First-principles data

amorphous SiO2 with 4.1 OH per nm², SiCl4 adsorbed, 1.45 nm² cell, gas at 10 Pa by transition-state theory on rev-vdW-DF2//r2SCAN+rVV10 (remark: not checked against measurements; one patch of a glass that a learned potential made; the reference surface relaxed to a lower form; the slab has a lower form) => common logarithm of the fraction of sites occupied by the intact molecule at equilibrium at 250 °C, disregarding reactions -7.3